DFT results

Formula; Case; Functional; Remark; Result
slab of Pca2_1 ZrO2(111) in contact on both sides with the V face of short-circuited VN(111) electrodes; 6 cation planes thick, rock-salt VN strained to fit the film, abrupt single-domain model, polarization counted from cubic fluorite, at the interface that the polarization points toward; r2SCAN+rVV10; "not checked against measurements; the electrode is strained by up to 6.5%; an electrode reconstructed; the film became distorted at an interface"; "height of the first electrode layer above the film's outermost cations 2.57 Å; buckling of the first electrode layer 0.27 Å; total Bader charge in the interface-side half of the electrode slab 2.51 e/nm²; average Bader charge of the film's outermost O atoms -1.38 e; max. height of film O above the film's terminating cation layer 1.19 Å"
slab of Pca2_1 HfO2(001) in contact on both sides with the Si face of short-circuited WSi2(001) electrodes; 8 cation planes thick, tetragonal WSi2 strained to fit the film, abrupt single-domain model, polarization counted from cubic fluorite, at the interface that the polarization points toward; r2SCAN+rVV10; "not checked against measurements; the film reconstructed here"; "height of the first electrode layer above the film's outermost cations 2.32 Å; buckling of the first electrode layer 0.08 Å; total Bader charge in the interface-side half of the electrode slab -0.34 e/nm²; average Bader charge of the film's outermost O atoms -1.41 e; max. height of film O above the film's terminating cation layer 0.65 Å"
short-circuited Mo(110)/ZrO2(100)/Mo(110) capacitor with a tetragonal (P42/nmc) film; 8 cation planes thick, clamped to the polar phase's lattice, pseudocubic indices, fourfold axis in the plane along the polar phase's long axis, bcc Mo strained to fit the film, abrupt single-domain model, at the narrower of its two interfaces; r2SCAN+rVV10; not checked against measurements; "height of the first electrode layer above the film's outermost cations 2.65 Å; buckling of the first electrode layer 0.28 Å; total Bader charge in the interface-side half of the electrode slab 2.13 e/nm²; average Bader charge of the film's outermost O atoms -1.26 e; max. height of film O above the film's terminating cation layer 1.30 Å"
(001)-oriented polar orthorhombic ZrO2 (space group Pca2_1) between short-circuited titanium-terminated TiN(111) electrodes; 6 cation planes thick, rock-salt TiN strained to fit the film, abrupt single-domain model, polarization counted from cubic fluorite, at the interface that the polarization points toward; r2SCAN+rVV10; "not checked against measurements; the film reconstructed here"; "height of the first electrode layer above the film's outermost cations 2.60 Å; buckling of the first electrode layer 0.28 Å; total Bader charge in the interface-side half of the electrode slab 5.70 e/nm²; average Bader charge of the film's outermost O atoms -1.42 e; max. height of film O above the film's terminating cation layer 1.51 Å"
wurtzite Al0.67Sc0.33N(0001) film sandwiched between C-terminated TiC(111) electrodes under short-circuit conditions; 8 cation planes thick, ordered alloy with zigzag chains of the rarer cation, rock-salt TiC strained to fit the film, single domain, at the interface that the polarization points away from; r2SCAN+rVV10; "not checked against measurements; the electrode is strained by up to 7.1%; an electrode reconstructed; an interface reacted"; "height of the first electrode layer above the film's outermost cations 1.50 Å; buckling of the first electrode layer 1.22 Å; total Bader charge in the interface-side half of the electrode slab 0.22 e/nm²; average Bader charge of the film's outermost N atoms -1.83 e; max. height of film N above the film's terminating cation layer 2.36 Å"
parallel-plate capacitor of wurtzite-type ZnO(0001) with both Pd(111) plates grounded; 8 cation planes thick, fcc Pd strained to fit the film, abrupt single-domain model, at the interface that the polarization points away from; r2SCAN+rVV10; not checked against measurements; "height of the first electrode layer above the film's outermost cations 2.66 Å; buckling of the first electrode layer 0.17 Å; total Bader charge in the interface-side half of the electrode slab 2.26 e/nm²; average Bader charge of the film's outermost O atoms -1.16 e; max. height of film O above the film's terminating cation layer 0.59 Å"
slab of Pca2_1 ZrO2(001) in contact on both sides with the Si face of short-circuited NiSi2(001) electrodes; 8 cation planes thick, fluorite-type NiSi2 strained to fit the film, abrupt single-domain model, polarization counted from cubic fluorite, at the interface that the polarization points away from; r2SCAN+rVV10; "not checked against measurements; the electrode is strained by up to 5.8%; an electrode reconstructed"; "height of the first electrode layer above the film's outermost cations 2.85 Å; buckling of the first electrode layer 0.07 Å; total Bader charge in the interface-side half of the electrode slab 4.02 e/nm²; average Bader charge of the film's outermost O atoms -1.50 e; max. height of film O above the film's terminating cation layer 1.25 Å"
wurtzite Al0.67Sc0.33N(0001) film sandwiched between Ti-terminated TiN(111) electrodes under short-circuit conditions; 8 cation planes thick, ordered alloy with zigzag chains of the rarer cation, rock-salt TiN strained to fit the film, abrupt single-domain model, with 2/3 N added for each outermost cation at its top interface, polarized away from the top interface, at the interface that the polarization points away from; r2SCAN+rVV10; "not checked against measurements; the electrode is strained by up to 5.6%; an electrode reconstructed"; "height of the first electrode layer above the film's outermost cations 3.99 Å; buckling of the first electrode layer 2.69 Å; total Bader charge in the interface-side half of the electrode slab 15.09 e/nm²; average Bader charge of the film's outermost N atoms -1.89 e; max. height of film N above the film's terminating cation layer 3.38 Å"
wurtzite-phase AlN(0001) capacitor with NbO2-terminated SrNbO3(001) top and bottom electrodes shorted together; 8 cation planes thick, cubic perovskite SrNbO3 strained to fit the film, abrupt single-domain model, at the interface that the polarization points toward; r2SCAN+rVV10; "not checked against measurements; the electrode is strained by up to 5.7%; an electrode reconstructed"; "height of the first electrode layer above the film's outermost cations 2.35 Å; buckling of the first electrode layer 1.40 Å; total Bader charge in the interface-side half of the electrode slab -5.67 e/nm²; average Bader charge of the film's outermost N atoms -2.39 e; max. height of film N above the film's terminating cation layer -0.52 Å"
shorted metal/AlN/metal structure ((0001)-oriented wurtzite film, Hf(0001) electrodes); 8 cation planes thick, hcp Hf strained to fit the film, single domain, at the interface that the polarization points toward; r2SCAN+rVV10; "not checked against measurements; an interface reacted"; "height of the first electrode layer above the film's outermost cations 2.44 Å; buckling of the first electrode layer 0.00 Å; total Bader charge in the interface-side half of the electrode slab 2.70 e/nm²; average Bader charge of the film's outermost N atoms -2.42 e; max. height of film N above the film's terminating cation layer -0.62 Å"
ferroelectric Pca2_1 ZrO2(001) film sandwiched between Cu(111) electrodes under short-circuit conditions; 8 cation planes thick, fcc Cu strained to fit the film, abrupt single-domain model, polarization counted from cubic fluorite, at the interface that the polarization points away from; r2SCAN+rVV10; not checked against measurements; "height of the first electrode layer above the film's outermost cations 2.88 Å; buckling of the first electrode layer 0.32 Å; total Bader charge in the interface-side half of the electrode slab 2.42 e/nm²; average Bader charge of the film's outermost O atoms -1.25 e; max. height of film O above the film's terminating cation layer 1.32 Å"
short-circuited CoSi2(001)/Hf0.5Zr0.5O2(100)/CoSi2(001) heterostructure with Si-terminated CoSi2 and with Hf0.5Zr0.5O2 in the tetragonal P42/nmc phase; 8 cation planes thick, ordered alloy, clamped to the polar phase's lattice, pseudocubic indices, fourfold axis in the plane along the polar phase's long axis, fluorite-type CoSi2 strained to fit the film, abrupt single-domain model, at the narrower of its two interfaces; r2SCAN+rVV10; "not checked against measurements; the electrode is strained by up to 5.1%; the film didn't stay uniform, so its phase and any polarization are only the starting ones; the film reconstructed here"; "height of the first electrode layer above the film's outermost cations 2.47 Å; buckling of the first electrode layer 0.12 Å; total Bader charge in the interface-side half of the electrode slab 2.74 e/nm²; average Bader charge of the film's outermost O atoms -1.49 e; max. height of film O above the film's terminating cation layer 0.85 Å"
shorted metal/GaN/metal structure ((0001)-oriented wurtzite film, Hf(0001) electrodes); 8 cation planes thick, hcp Hf strained to fit the film, single domain, at the interface that the polarization points toward; r2SCAN+rVV10; "not checked against measurements; an interface reacted; the film reconstructed here"; "height of the first electrode layer above the film's outermost cations 2.23 Å; buckling of the first electrode layer 0.00 Å; total Bader charge in the interface-side half of the electrode slab 28.11 e/nm²; average Bader charge of the film's outermost N atoms -1.92 e; max. height of film N above the film's terminating cation layer 3.48 Å"
wurtzite GaN(0001) film sandwiched between N-terminated NbN(111) electrodes under short-circuit conditions; 8 cation planes thick, rock-salt NbN strained to fit the film, abrupt single-domain model, at the interface that the polarization points toward; r2SCAN+rVV10; not checked against measurements; "height of the first electrode layer above the film's outermost cations 1.94 Å; buckling of the first electrode layer 0.00 Å; total Bader charge in the interface-side half of the electrode slab -4.27 e/nm²; average Bader charge of the film's outermost N atoms -1.61 e; max. height of film N above the film's terminating cation layer -0.63 Å"
a shorted capacitor of tetragonal (P4mm) PbTiO3 (001) between Co-ended CoAl(001) electrodes; 17 cation planes thick, ending in TiO2, CsCl-type CoAl strained to fit the film, abrupt single-domain model, at the interface that the polarization points toward; r2SCAN+rVV10; not checked against measurements; "height of the first electrode layer above the film's outermost cations 1.69 Å; buckling of the first electrode layer 0.00 Å; total Bader charge in the interface-side half of the electrode slab 0.20 e/nm²; average Bader charge of the film's outermost O atoms -1.22 e; max. height of film O above the film's terminating cation layer -0.22 Å"
short-circuited Ni(111)/ZrO2(111)/Ni(111) capacitor with the film in the ferroelectric Pca2_1 phase; 6 cation planes thick, fcc Ni strained to fit the film, abrupt single-domain model, polarization counted from cubic fluorite, at the interface that the polarization points toward; r2SCAN+rVV10; not checked against measurements; "height of the first electrode layer above the film's outermost cations 2.59 Å; buckling of the first electrode layer 0.28 Å; total Bader charge in the interface-side half of the electrode slab -0.55 e/nm²; mean magnetic moment in the electrode's first plane 0.66 μB; average Bader charge of the film's outermost O atoms -1.29 e; max. height of film O above the film's terminating cation layer 0.92 Å"